ordered Na0.5Li0.5NO3 [R-3] was studied in DFT-PBE, where its K0 equals 32 GPa.

Within SevenNet-l3i5 (machine-learned potential), GaIn2ScO6 [P-6m2] is found to have a K0 of 152 GPa.

ordered Hf0.5Zr0.5Si [Pmn21] was studied in PET-OMAD-S (machine-learned potential), where its K0 equals 140 GPa.

Within SevenNet-l3i5 (machine-learned potential), ordered AgSbTe1.5Se0.5 [I4/mmm] is found to have a K0 of 55 GPa.

Within PET-OMAD-S (machine-learned potential), Al2CS [R-3m] is found to have a K0 of 153 GPa.

Within SevenNet-l3i5 (machine-learned potential), Cs2SiCl2F4 [I4/mmm] (remark: doubtful: it relaxed to a cell whose proportions differ from the given one's by over 8%) is found to have a K0 of 11 GPa.

IrCo2Pt3 [P-3m1] was studied in MACE-MPA-0 (machine-learned potential), where its K0 equals 264 GPa.

Within PET-OMat-S (machine-learned potential), Fe2BaPAs [I4mm] is found to have a K0 of 79 GPa.